Na2W6N9 (space group P-62m) by r²SCAN => mean atomic volume 11 Å³ per atom